Calculated properties

ordered Mg0.5Cd0.5Te (space group P-4m2, #115); PET-OMAD-S+D3(BJ) (machine-learned potential); cell volume per atom 32.5 Å³/atom
Ca2SnSe3 (space group Immm); DFT-LDA; cell volume per atom 25.1 Å³/atom
In4Ni4BiSb3 (space group P-43m, #215); AM05; cell volume per atom 20.1 Å³/atom
InAl2N3 (space group I-4m2, #119), at 20 GPa; r2SCAN meta-GGA; cell volume per atom 10.9 Å³/atom